Q: What does LAK on r2SCAN geometries give for a Zn atom (neighbours O at 2.02, 2.04, 2.14 and 2.38 Å; H at 1.65 Å; nearest metal Ga at 2.82 Å; 1.65 Å from the defect) at an O vacancy with one H 2.3 Å away (charge -1; as H on metal; the missing O was bonded to 2 In and 1 Ga; the metals nearest to the vacant site are Ga at 1.4 Å, In at 1.8 Å, In at 2.2 Å, Ga at 3.3 Å and Zn at 3.5 Å) in amorphous InGaZnO4 quenched at 3 K/ps (remark: such values missed their lab check; a learned potential made the glass; metals trap two of the electrons, and in HSE06 such forms are almost never as stable as charge +1; the sign means little, as η is near 1)?
A: The electric quadrupole interaction constant C_Q(⁶⁷Zn) is -18.0 MHz and the EFG tensor asymmetry is 0.94.

Q: What does r2SCAN meta-GGA give for a Zn atom (bonded to 4 O; 2.94 Å from the defect) at an O vacancy with one H 3.9 Å away (charge -1; as H on metal; the missing O was bonded to 1 Ga and 3 Zn; the metals nearest to the vacant site are Zn at 1.5 Å, Zn at 1.6 Å, Zn at 1.8 Å, Zn at 2.0 Å and Zn at 3.3 Å) in non-crystalline Ga-Zn oxide of metal composition Ga:Zn = 1:2 (remark: such values missed their lab check; a learned potential made the glass; metals trap two of the electrons, and in HSE06 such forms are almost never as stable as charge +1)?
A: The electric quadrupole interaction constant C_Q(⁶⁷Zn) is 26.8 MHz and the EFG tensor asymmetry is 0.47.

Task: estimate the r2SCAN with semicore states result for a Zn atom (bonded to 4 O at 1.88 to 2.17 Å) (the higher in coupling of 2 such) in amorphous In-Zn oxide (In:Zn = 1:5) (defect-free, quenched sample 4) (remark: such values missed their lab check; a learned potential made the glass).
Answer: electric quadrupole interaction constant C_Q(⁶⁷Zn) 42.4 MHz

Q: What does HSE06 on r2SCAN geometries give for a Zn atom (bonded to 4 O; 3.74 Å from the defect) at an O vacancy with one H 3.0 Å away (charge -1; as H on metal; the missing O was bonded to 1 In and 3 Zn; the metals nearest to the vacant site are Zn at 1.4 Å, Zn at 1.5 Å, In at 2.1 Å, Zn at 2.5 Å and Zn at 3.2 Å) in amorphous In-Zn oxide (In:Zn = 1:3) (remark: such values missed their lab check; a learned potential made the glass; it may ionize in a larger cell; metals trap two of the electrons, and in HSE06 such forms are almost never as stable as charge +1)?
A: The electric quadrupole interaction constant C_Q(⁶⁷Zn) is -20.1 MHz.